DFT results

Task: estimate the DFT-r2SCAN result for TiAl3 (titanium trialuminide) in Pmmm.
Answer: density of electronic states g(E) within roughly 0.2 eV on either side of the Fermi level 0.483 states/eV per atom, unscreened plasma energy averaged over polarisation directions 4.143 eV and direction-averaged resistivity scaling figure of merit (ρ0λ) 15.13 10⁻¹⁶ Ω m²